compound & symmetry & case & theory & remark & result \\
\hline
HfB$_{2}$ & P6/mmm, hexagonal & Ni solute, rich limits set by the pure elements or spontaneous vacancies, ignoring other compounds & RPBE on r2SCAN geometries & not checked against measurements; may not be converged with the cell's size; this route is in doubt & activation energy for interstitial diffusion at equilibrium under Hf-rich conditions, referenced to the most stable site 7.66 eV; activation energy for interstitial diffusion at equilibrium under B-rich conditions, referenced to the most stable site 6.90 eV \\
amorphous multicomponent oxide with In, Ga and Zn cations in a mole ratio of 5:1:3 & - & In atom (bonded to 5 O; 3.28 Å from the defect) at an O vacancy (charge 0; the missing O was bonded to 2 In, 1 Ga and 1 Zn; nearest metals In at 1.7 Å, In at 1.9 Å, Zn at 2.6 Å, Ga at 3.2 Å and Ga at 3.3 Å) & r²SCAN & not checked against measurements; a learned potential made the glass; with the core hole its sign may differ & initial-state contribution to the In 1s binding energy shift from the average over In atoms in the defect-free film -0.50 eV; In 1s binding energy shift in the initial-state approximation, relative to the same atom without the defect -0.36 eV \\
hydroxylated m-HfO$_{2}$($\bar{1}$11) with 2.3 terminal OH, 2.3 bridging OH and 2.3 H$_{2}$O per nm² & - & F atom (bonded to 2 Hf of the surface) of reacted F2 (split into 2 × F (on Hf)), coverage 0.76 per nm² & r2SCAN ΔSCF on r2SCAN+rVV10 geometries & not checked against measurements; other products may be lower & ΔBE(F 1s) vs. F bonded to F in F$_{2}$(g) -7.50 eV; initial-state component of the F 1s binding-energy shift with respect to F bonded to one other F in the free F$_{2}$ molecule -4.46 eV; final-state contribution ΔE$_{final}$ to the F 1s BE shift from F bonded to a neighboring F in gaseous F$_{2}$ -3.04 eV \\
MgZnO2 & Pmc21 & B on Zn's site, an ordered alloy & DD-RSH-CAM & - & nearest-neighbour distance d$_{NN}$ of B (neighbour: O), charge +1 1.53 Å; displacement of B from the lattice site in charge state +1 0.03 Å \\
first intermediate in the aqueous oxidation of the Ge-Ge bond of GeH(OH)2-GeH3 (a cluster model of germanium) by H2O2 with HF & - & 3 further explicit waters, etchant at 1 mol/L, its parts already together, multistep oxidation; at this point: adduct & B3LYP-D4/C-PCM & - & Ge-Ge bond distance (bond to the leaving group) 2.438 Å \\
hydroxylated α-cristobalite SiO$_{2}$(101) with 4.9 single silanols per nm² & - & reaction O-SiMe2(OMe)* + O3 → O-SiMe(OMe)(OOOMe)* (oxidant's insertion; following O-H* + SiMe2(OMe)2 → O-SiMe2(OMe)* + MeOH; the grafted Si is bonded to one O of the surface), 1.63 nm² cell & transition-state theory on rev-vdW-DF2//r2SCAN+rVV10 & not checked against measurements; a lower path may exist; one determinant describes ozone poorly & log10 k (s⁻¹) for barrier crossing from the adsorbed state, 300 °C 3.1; log10 k (s⁻¹) for barrier crossing from the adsorbed state, 400 °C 4.4 \\
Sn_Ga defect near the interface between amorphous HfO$_{2}$ and the amorphous InGaZnO$_{4}$ beneath it & - & 2.4 Å into the amorphous InGaZnO4 from interface 2 & HISS & one site in one model; shallow levels aren't counted & q for E$_{VBM}$ ≤ E$_{F}$ ≤ E$_{CBM}$ in a-InGaZnO$_{4}$ 1 e \\
amorphous indium-gallium oxide (2:1 In:Ga) & - & O atom (neighbours Ga at 1.87 Å (which has 5 O), In at 2.07 Å (6 O), In at 2.07 Å (5 O)), defect-free, quenched sample 8, 1 eV broadening, energy scale calibrated to ZnO's measured peak & LAK with a full core hole on r2SCAN geometries & not checked against measurements; a learned potential made the glass & O K-edge absorption intensity at the top of peak 1 of 3 (as a cross section) 1.05 Mb; O K-edge XAS peak cross-section (peak 2 of 3) 0.53 Mb; O K-edge XANES peak cross-section (peak 3 of 3) 0.49 Mb \\
amorphous multicomponent oxide with In, Ga and Zn cations in a mole ratio of 2:1:3 & - & O atom (bonded to 2 In, 1 Ga and 1 Zn; 3.06 Å from the defect) at an O vacancy (charge 0; the missing O was bonded to 2 In and 1 Zn; nearest metals In at 2.0 Å, Zn at 2.3 Å, In at 2.6 Å, Zn at 2.6 Å and In at 3.0 Å) & HSE06 on r2SCAN geometries & such values missed their lab check; a learned potential made the glass; it may ionize in a larger cell & ¹⁷O QCC (C_Q) 2.42 MHz \\
HCOOH* → HCO* + OH* on rhodium(111) with a preadsorbed acac layer of 1.3 acac per nm² & - & 1.57 nm² cell, acac: acetylacetonate & harmonic transition-state theory on optB88-vdW//rev-vdW-DF2 & the same calculation in rev-vdW-DF2 missed its lab check on clean surfaces' barriers; the barrier may be too high, as the path starts above the reactants' lowest state & 200 °C forward rate constant, log10(k/s⁻¹) 6.4; 300 °C forward rate constant, log10(k/s⁻¹) 7.5; 400 °C forward rate constant, log10(k/s⁻¹) 8.2; log10 k$_{b}$ (s⁻¹ per site, unit coverages) at 300 °C 7.3 \\
gaseous Fe(CO)4(NMe3) & - & name: tetracarbonyl(trimethylamine)iron & ωB97M-V//ωB97X-D3(BJ) & - & E(cation//cation) − E(cation//neutral) -0.83 eV \\
Cl_O in amorphous Ga-Zn oxide (Ga:Zn = 2:1) & - & at an O site originally bonded to Ga at 1.83 Å, Ga at 1.84 Å, Zn at 2.02 Å & r²SCAN & a learned potential made the glass; not checked against measurements; one site in one model; includes a lasting rearrangement of the glass & Fermi level, counted upwards from the conduction band minimum, at which the ion takes two electrons and parts into a neutral O vacancy and a distant ion (charge +1) 0.40 eV \\
zinc-blende GaAs & F-43m & Cr migration by the interstitial mechanism, path: the lowest for long-range travel, charge +1 & PBEsol & the same calculation in r2SCAN missed its lab check & lowest eigenvalue of the saddle-point elastic dipole tensor relative to the orientation-averaged ground state (positive for lattice expansion) 1.2 eV; intermediate principal component of the activation elastic dipole, saddle point minus orientation-averaged ground state (positive if it expands the crystal) 3.3 eV; ΔP$_{max}$, largest principal elastic dipole of the transition state after subtracting the orientation-averaged ground-state dipole (positive for dilatation of the crystal) 3.3 eV \\
bare Mo(110) & - & band of the skeletal bend at C bonded to three C and Ru (the 2nd highest in wavenumber of 3 such; 2 modes per cell) at the reacting site after the step Ru(dmbd)(CO)3 → Ru(dmbd)(CO)2* + CO* (dmbd = 2,3-dimethylbutadiene), 1.1 nm² cell & rev-vdW-DF2 & not checked against measurements; the product may have lower forms & I$_{IR}$ per cell (E ⊥ surface) 0.6 km/mol \\
CoCp(CO)2 adsorbed on Si-terminated CoSi2(111) precovered with 6.1 Co per nm² & - & 1.49 nm² cell & rev-vdW-DF2 & this method missed its lab check on clean surfaces; an adsorbed state may be short-lived; it may split as it lands & adsorption energy, with more negative values meaning stronger binding -3.13 eV; coverage-induced change in adsorption energy from the clean surface (positive if weaker) -1.81 eV \\
amorphous multicomponent oxide with In, Ga and Zn cations in a mole ratio of 3:1:1 & - & O atom (bonded to 1 In, 1 Ga and 2 Zn; 3.14 Å from the defect) at interstitial H (charge -1; as H on metal; nearest metals Zn at 1.6 Å, Ga at 1.8 Å, In at 3.1 Å, In at 3.3 Å and In at 3.3 Å) & LAK on r2SCAN geometries & such values missed their lab check; a learned potential made the glass; usually not the lowest form at this charge & ¹⁷O QCC (C_Q) -2.37 MHz \\
NbB2 & P6/mmm & interstitial Ir & optB86b-vdW on r2SCAN geometries & not checked against measurements; it pushes an atom of B off its site & heat of solution of Ir from bulk iridium 6.39 eV \\
F⁻-mediated Si–N bond scission in aqueous solution at a SiF-NH vertex of the Si$_{4}$(NH)$_{6}$ cage (silicon nitride cluster model, H on the other vertices) & - & 3 further explicit waters, etchant at 1 mol/L, associative path & ωB97M-V/SMD//B3LYP-D4 & this method missed its lab check & relative free energy ΔG of the adduct INT3 at 25 °C with the separated reactants as reference 39.2 kJ mol⁻¹ \\
Al$_{8}$SbAs$_{7}$ & F$\bar{4}$3m, cubic & Pd replacing Al, an ordered alloy, on the 16e site with 3 As + 1 Sb neighbours at a mean 2.49 Å, with the pure elements as reservoirs & rev-vdW-DF2 with HSE06 band edges & a lower state may be missing; not checked against measurements & E$_{form}$ (E$_{F}$ at midgap) 1.92 eV; stable charge state q at midgap E$_{F}$ 0.00 e \\
AlN & - & Fe replacing Al, charge +1, spin 2, about C3v symmetry, nucleus: Al with 4 N at 1.88 to 1.94 Å, 3.06 Å from the atom with the most spin, mean of 3 alike & DD-PBE0 on HSE06 geometries & the isotropic part lacks core polarization & isotropic hyperfine parameter a for ²⁷Al 2.67 MHz; ²⁷Al anisotropic hyperfine constant b (A∥ = a + 2b) 0.68 MHz \\
GaN & - & Al replacing Ga complexed with a missing Ga atom, charge -1, C1 symmetry, local vibrational mode: the 4th highest of 5, in a phonon gap & r²SCAN & - & fraction of the mode's kinetic energy localized on the defect's Al atom 0.43; squared amplitude of the normalized mass-weighted eigenvector on a nearby N atom (larger value of 2 such atoms) 0.07; mode KE fraction on one nearby Ga 0.07; fraction of the mode's kinetic energy on one N atom 1.90 Å from the defect Al atom 0.06; fraction of the mode's kinetic energy on one N atom 1.91 Å from the defect Al atom 0.04; squared amplitude of the normalized mass-weighted eigenvector on a nearby N atom (smaller value of 2 such atoms) 0.02 \\
monoclinic ZrO2 & P21/c & Tc on Zr's site, charge +2, spin 1/2, about C1 symmetry & PBEsol on HSE06 geometries & - & N↑ − N↓ summed over all O atoms 0.27 electrons; N↑ − N↓ summed over all Tc atoms 0.70 electrons; N↑ − N↓ summed over all Zr atoms 0.03 electrons \\
the reaction Ru(CH2CHCHCH2)(PhEt)* → Ru(CH2CHCHCH)(PhEt)* + H* on Ru(0001) precovered with 7.5 NH per nm² & - & 1.59 nm² cell, PhEt: ethylbenzene & harmonic transition-state theory on r2SCAN+rVV10//rev-vdW-DF2 & the same calculation in rev-vdW-DF2 missed its lab check on clean surfaces' barriers; an adsorbate's ring lies on the surface, and has nearly left its metal; the layer has a lower arrangement that the search missed; the barrier may be far too high, as the path may not begin at the reactant's lowest pose; may be too fast, as any rise to the separated fragments isn't counted & 200 °C forward rate constant, log10(k/s⁻¹) 2.4; 300 °C forward rate constant, log10(k/s⁻¹) 4.4; 400 °C forward rate constant, log10(k/s⁻¹) 5.8 \\
lone Mg adatom on bare anatase TiO$_{2}$(101) & - & - & PBEsol & the same calculation in r2SCAN+rVV10 missed its lab check on metal adatoms; the adatom is metastable, as it's lower once it enters or rearranges the surface; it lies within the top layers, so is no ordinary adatom & E$_{ads}$ (vs. isolated atom, negative = bound) -3.082 eV \\
cubic Y$_{2}$O$_{3}$ & - & Hf replacing Y complexed with N replacing O, charge -1, spin 1/2, on the Y site with 6 O at a mean 2.28 Å, about C1 symmetry, nucleus: O with 4 Y at 2.22 to 2.29 Å, 4.16 Å from the atom with the most spin & HSE06 & - & Fermi contact hyperfine coupling a$_{iso}$ of ¹⁷O -16.2 MHz; anisotropic ¹⁷O hyperfine coupling constant b (A∥ = a + 2b) -3.45 MHz; ¹⁷O nuclear quadrupole coupling e²Qq/h -0.89 MHz; η 0.88; ∫(ρ↑ − ρ↓) dV over the atom's Voronoi cell 0.066 electrons; atomic s spin population ρ$_{s}$ (PAW sphere) 0.002 electrons \\
gas-phase e⁻ + WCl$_{5}$(OC4H8) → [WCl$_{5}$]⁺ + OC4H8 + 2 e⁻ & - & thf: tetrahydrofuran & PBE0-D3(BJ)//ωB97X-D3(BJ) & not checked against measurements & thermochemical threshold E$_{th}$(0 K) 9.57 eV \\
interstitial C near the interface of SiO2 on 4H-SiC(11-20) & - & 0.7 Å into the amorphous SiO2 from interface 2, bonded to 1 C + 1 O at charge +2, bonded to 1 C + 1 O + 1 Si at charge -2, Fermi level at the VBM of 4H-SiC, against graphite & HSE06 & one site in one model; not checked against measurements & E$_{f}$ (q = +2) -0.58 eV; E$_{f}$ (q = +1) 1.14 eV; E$_{f}$ (q = 0) 1.48 eV; E$_{f}$ (q = -1) 4.59 eV; E$_{f}$ (q = -2) 8.71 eV \\
bilayer of GaSe-type Ga2SSe (Se-Ga-Ga-S from the bottom) on GaSe-type Ga2SSe (S-Ga-Ga-Se from the bottom) in AbbA AccA stacking & - & sites lettered from the bottom, anions in capitals & LDA & not checked against measurements & E$_{rel}$ vs. AbbA BaaB stacking 52.68 meV per unit cell; interlayer gap Δz between the interfacial atomic planes 3.815 Å \\
Ti & P6$_{3}$/mmc, hexagonal & Ar interstitial, under 1 bar of Ar, if no compound forms & r²SCAN & not checked against measurements & log₁₀ c$_{eq}$ (dissolved Ar atoms per host atom, T = 100 °C) -90.0; log₁₀ c$_{eq}$ (dissolved Ar atoms per host atom, T = 400 °C) -53.0; log₁₀ c$_{eq}$ (dissolved Ar atoms per host atom, T = 800 °C) -35.8 \\
amorphous multicomponent oxide with In, Ga and Zn cations in a mole ratio of 2:3:1 & - & O atom (neighbours Ga at 1.90 Å (which has 5 O), In at 2.16 Å (5 O), In at 2.17 Å (6 O); 3.92 Å from the defect) at an O vacancy (charge 0; the missing O was bonded to 1 In and 2 Ga; nearest metals Ga at 1.4 Å, Ga at 1.7 Å, In at 2.3 Å, Ga at 3.5 Å and Zn at 3.6 Å) & r2SCAN with a full core hole & such values missed their lab check; a learned potential made the glass & O K-edge XAS onset shift vs. the same atom in the defect-free structure -0.43 eV; O K-edge absorption centroid shift relative to the same atom without the defect -0.09 eV \\
a-Ga$_{2}$O$_{3}$ & - & O atom (bonded to 3 Ga; 3.60 Å from the defect) at an O vacancy (charge +2; the missing O was bonded to 3 Ga; nearest metals Ga at 2.1 Å, Ga at 2.1 Å, Ga at 2.2 Å, Ga at 3.1 Å and Ga at 3.1 Å) & r²SCAN & such values missed their lab check; a learned potential made the glass & ¹⁷O QCC (C_Q) 3.87 MHz; quadrupole asymmetry parameter η 0.62 \\
clean Cu(111) surface & - & O atom (bonded to C and Si, and to Cu of the surface) of intact adsorbed SiPh(OMe)3, coverage 0.67 per nm² & r2SCAN ΔSCF on r2SCAN+rVV10 geometries & its lab check passed, but had no case like this & E$_{B}$(O 1s) (E$_{F}$ = 0, calibrated to one experimental line) 532.82 eV \\